1. GeSiO4 in C2221: r2SCANh magnetization M 0.00 Bohr magnetons per atom
2. RbNaHo2O4 in P-6m2: DFT-PBEsol (remark: 4f moments left out) magnetization M 0.00 Bohr magnetons per atom
3. Li9In2N5 in P-1: r2SCANh magnetization M 0.00 Bohr magnetons per atom
4. Hf5Tl2B8 in P-3m1: DFT-r2SCAN magnetization M 0.00 Bohr magnetons per atom